When the (100) surface plane of orthorhombic Cu1 La1 O3 [Pbcm, No. 57] (8.0 Å thick film) is calculated with DFT-r2SCAN, the ionization potential is 5.1 eV. When monoclinic Ag4 Ge1 Hg2 S6 Si1 Te2 [Pm, No. 6] is calculated with DFT-r2SCAN, the hole mass (harmonic mean over directions) is 0.732 m_e and the energy of mixing from Ag2HgGeS3Te and Ag2HgSiS3Te in the Cm structure is 0.578 meV/atom. We ran HSE03 on the (11-20) surface plane of rhombohedral Cr1 Na1 Se2 [R3m, No. 160] (9.3 Å thick film) and found that its ionization potential is 4.8 eV. When the (110) surface plane of cubic Ag1 Cu1 Hf1 In1 [F-43m, No. 216] (9.2 Å thick film) is calculated with DFT-r2SCAN, the surface energy is 1.4 J/m2.